DFT results

With MS2, we obtain for Mn$_{6}$GaSn (P-6m2, hexagonal) (nonmagnetic calculation) (remark: doubtful: it includes the strain energy of another functional's geometry) a total energy relative to the ferromagnetically initialized calculation of 427.9 meV per Mn atom.